{"compound": "anti-rutile Ti₂N", "system": "neutral Vac(N), 24-atom supercell", "method": "PBEsol", "density of states within about 0.4 eV of the Fermi level [states/eV per atom]": 0.615}
{"compound": "Sc", "space_group": "Fm-3m", "system": "Ag substituting for Sc, 1 in 27", "method": "PBE", "remark": "doubtful: the k-mesh, or the interpolation on it, may be too coarse", "density of states within about 0.4 eV of the Fermi level [states/eV per atom]": 1.767}
{"compound": "Ti7Nb3Si6", "space_group": "P-62m", "system": "Ta substituting for Ti (8-fold site), 7.14% Ta", "method": "r2SCAN", "density of states within about 0.4 eV of the Fermi level [states/eV per atom]": 0.782}
{"compound": "WTaTe₄", "space_group": "P6̄m2, #187", "method": "LDA", "density of states within about 0.4 eV of the Fermi level [states/eV per atom]": 0.447}
{"compound": "NbHf₂N₃", "space_group": "Cmcm, #63", "method": "LDA", "remark": "doubtful", "density of states within about 0.4 eV of the Fermi level [states/eV per atom]": 0.364}
{"compound": "MoNbB₄", "space_group": "P6/mmm, #191", "method": "PBE", "density of states within about 0.4 eV of the Fermi level [states/eV per atom]": 0.380}
{"compound": "PtNi₃Si₄", "space_group": "Pm, #6", "method": "r2SCAN", "density of states within about 0.4 eV of the Fermi level [states/eV per atom]": 0.275}
{"compound": "CoTiZrSi₂", "space_group": "I4̄m2, #119", "system": "Ta(Ti), Ta doping level: 11.1%", "method": "PBEsol", "density of states within about 0.4 eV of the Fermi level [states/eV per atom]": 0.859, "spin polarisation near the Fermi level [%]": 17.64, "net spin moment of the cell [μB]": 9.243, "largest spin moment on one atom [μB]": 0.758}
{"compound": "PdRuGdSi₂", "space_group": "I4̄m2, #119", "method": "r2SCAN", "density of states within about 0.4 eV of the Fermi level [states/eV per atom]": 0.433, "spin polarisation near the Fermi level [%]": 0.92, "largest spin moment on one atom [μB]": 7.102}
{"compound": "LaRu3C2", "space_group": "P6/mmm", "method": "PBE", "density of states within about 0.4 eV of the Fermi level [states/eV per atom]": 0.399}
{"compound": "PtIrHf₂Si₂", "space_group": "Pmc2₁, #26", "system": "neutral Si(Ir), 24-atom supercell", "method": "r2SCAN", "density of states within about 0.4 eV of the Fermi level [states/eV per atom]": 0.360}
{"compound": "SnIn₂Ag₄Sb", "space_group": "Pmm2, #25", "system": "neutral Ag(Sn), 32-atom supercell", "method": "r2SCAN+rVV10", "density of states within about 0.4 eV of the Fermi level [states/eV per atom]": 0.341}
{"compound": "TiVSi4", "space_group": "P21/m", "method": "PBE", "density of states within about 0.4 eV of the Fermi level [states/eV per atom]": 0.484}
{"compound": "In4As3N", "space_group": "Pm-3m", "method": "TPSS", "remark": "doubtful", "density of states within about 0.4 eV of the Fermi level [states/eV per atom]": 0.459}
{"compound": "Al₃ZnC₃", "space_group": "R3m, #160", "system": "Cd(Zn), Cd doping level: 25%", "method": "RPBE", "remark": "doubtful", "density of states within about 0.4 eV of the Fermi level [states/eV per atom]": 0.396}
{"compound": "WTa", "space_group": "P2/m, #10", "system": "substitutional vanadium impurity at the tantalum site (next to 2 Ta and 6 W), 1/16 substitution", "method": "r2SCAN", "density of states within about 0.4 eV of the Fermi level [states/eV per atom]": 0.745}
{"compound": "PdTiSi₂", "space_group": "Pmc2₁, #26", "system": "neutral Vac(Ti), 32-atom supercell", "method": "PBE", "density of states within about 0.4 eV of the Fermi level [states/eV per atom]": 0.467}
{"compound": "ThCr2Si2-type Pd₂LaAs₂", "system": "Au(Pd), 1/10 substitution", "method": "LDA", "density of states within about 0.4 eV of the Fermi level [states/eV per atom]": 0.356}
{"compound": "Nb₂Ta₂C₃", "space_group": "R3m, #160", "system": "Hf(Ta) (3-fold site), 1/8 substitution", "method": "PBE", "density of states within about 0.4 eV of the Fermi level [states/eV per atom]": 0.363}
{"compound": "RuCoWZr₃Si₃", "space_group": "Pm, #6", "method": "PBEsol", "density of states within about 0.4 eV of the Fermi level [states/eV per atom]": 0.487, "energy of mixing from Zr3WRu2Si3 and Zr3WCo2Si3 in the Amm2 structure [meV/atom]": -0.023}
{"compound": "Si7C", "space_group": "R3", "method": "LDA", "remark": "doubtful", "density of states within about 0.4 eV of the Fermi level [states/eV per atom]": 0.145}
{"compound": "Hf₂SSe₂Te", "space_group": "P3m1, #156", "system": "neutral S(Se) (site 1 of 2), 24-atom supercell", "method": "r2SCAN+rVV10+SOC", "remark": "doubtful", "density of states within about 0.4 eV of the Fermi level [states/eV per atom]": 0.129}
{"compound": "CuLaSrO₄", "space_group": "I4mm, #107", "method": "PBE", "density of states within about 0.4 eV of the Fermi level [states/eV per atom]": 0.271}
{"compound": "SnTaS₄", "space_group": "P3̄m1, #164", "method": "LDA", "density of states within about 0.4 eV of the Fermi level [states/eV per atom]": 0.294}
{"compound": "CoPdSi₄", "space_group": "P4/mmm, #123", "system": "Cu(Pd), 1/4 substitution", "method": "LAK", "density of states within about 0.4 eV of the Fermi level [states/eV per atom]": 0.207}
{"compound": "Sn₃In₃Au₂Ni₂", "space_group": "P3m1, #156", "system": "Ga(Sn) (site 3 of 3), Ga doping level: 16.7%", "method": "PBE", "density of states within about 0.4 eV of the Fermi level [states/eV per atom]": 0.356}
{"compound": "hcp Mg", "space_group": "P63/mmc", "method": "LDA", "remark": "doubtful", "density of states within about 0.4 eV of the Fermi level [states/eV per atom]": 0.347}
{"compound": "GeSe₂", "space_group": "P3̄m1, #164", "system": "neutral Vac(Se), 27-atom supercell", "method": "rev-vdW-DF2", "remark": "doubtful: the average over energy may be far from the value at the Fermi level itself, and can even change the other way", "density of states within about 0.4 eV of the Fermi level [states/eV per atom]": 0.299}
{"compound": "MoNbCN", "space_group": "P3m1, #156", "method": "revTPSS", "density of states within about 0.4 eV of the Fermi level [states/eV per atom]": 0.338}
{"compound": "PbAu₂P₂", "space_group": "Cmcm, #63", "system": "neutral Au(Pb), 30-atom supercell", "method": "LDA", "density of states within about 0.4 eV of the Fermi level [states/eV per atom]": 0.307}
{"compound": "CrMo₂Ta₃N₆", "space_group": "P3m1, #156", "system": "O(N) (site 6 of 6), O doping level: 16.7%", "method": "PBE", "density of states within about 0.4 eV of the Fermi level [states/eV per atom]": 0.477}
{"compound": "In3P2As", "space_group": "I4/mmm", "system": "Zn substituting for In (next to 1 As and 5 P), 1 in 15", "method": "r2SCAN", "density of states within about 0.4 eV of the Fermi level [states/eV per atom]": 0.445}